Computed values

PBEsol run on ordered PtIn₁.₅Al₀.₅ (space group Cmmm), (010) surface plane, t_film = 6.3 Å finished: work function = 4.53 eV
PBE+D3 run on Ca-Au-Pb compound Ca₂Au₂Pb (space group P4/mbm), (100) surface plane, t_film = 11.7 Å finished: work function = 2.95 eV
WC run on CSi₃ (space group R3m), (11-20) surface plane, t_film = 6.7 Å finished: work function = 4.70 eV
PBEsol run on Ni-Bi compound Ni₃Bi₄ (space group C2/m), (001) surface plane, t_film = 16.3 Å finished: work function = 4.19 eV